Q: What does r2SCAN give for SiC (carborundum) in P6$_3$mc, #186 (4H, (10-10)[-12-10] shear, all other stress components relaxed)?
A: The interatomic distance of the most elongated Si-C neighbor pair at 17.5% applied shear strain is 1.956 Å, the interatomic distance of the most elongated Si-C neighbor pair at 21% applied shear strain is 1.971 Å, the interatomic distance of the most elongated Si-C neighbor pair at 24.5% applied shear strain is 1.984 Å, the interatomic distance of the most elongated Si-C neighbor pair at 28% applied shear strain is 1.994 Å, the interatomic distance of the most elongated Si-C neighbor pair at 31.5% applied shear strain is 2.001 Å and the interatomic distance of the most elongated Si-C neighbor pair at 35% applied shear strain is 2.003 Å.